Calculated properties

SrWGaO$_{5}$ (010) (C2/c, No. 15), 9.1 Å film by HSE06 hybrid DFT → ionization potential 6.09 eV
ordered CdS$_{0.4}$Se$_{0.6}$ (100) (I$\bar{4}$m2, No. 119), 6.3 Å film by DFT (PBEsol) → ionization potential 5.65 eV
Sc$_{2}$S$_{3}$ (P$\bar{3}$m1, No. 164), atomically thin sheet, 1 layer by r²SCAN+D3(BJ) → ionization potential 7.37 eV
Ge$_{3}$Si$_{2}$C (11$\bar{2}$0) (P3m1, No. 156), 3.7 Å film by r2SCAN meta-GGA → ionization potential 5.05 eV
NaSbS$_{2}$, thin film exposing the (001) face, about 11 Å thick, with Li for the outermost Na by BEEF-vdW → ionization potential 5.23 eV
Th$_{2}$S$_{2}$SeH$_{2}$, atomically thin sheet by HSE06 hybrid DFT → ionization potential 7.84 eV
Cd$_{4}$AsSe$_{2}$I (100) (I$\bar{4}$2m, No. 121), 9.3 Å film by DFT (PBEsol) → ionization potential 5.12 eV
ordered In$_{0.5}$Al$_{0.5}$Se (100) (C2/c, No. 15), 12.0 Å film by DFT (PBEsol) → ionization potential 5.19 eV